Computed values

| crystal | symmetry | case | functional | Voronoi spin population of the atom [electrons] |
|---|---|---|---|---|
| monoclinic HfO<sub>2</sub> | P2<sub>1</sub>/c | tin–titanium complex (Sn<sub>Hf</sub>–Ti<sub>Hf</sub>), charge +1, spin 1/2, about C1 symmetry, nucleus: Hf with 7 O at 2.03 to 2.23 Å, 2.23 Å from the atom with the most spin | PBEsol on HSE06 geometries | -0.009 |
| 4H-SiC | - | sulfur–titanium complex (S<sub>C</sub>–Ti<sub>Si</sub>), 4H polytype, charge 0, spin 1, on the quasi-cubic site of C and the quasi-cubic site of Si, about C3v symmetry, nucleus: Ti with 4 C at 2.05 to 2.50 Å and 1 S at 2.31 Å, part of the defect and with the most spin | DD-PBE0 on HSE06 geometries | 1.169 |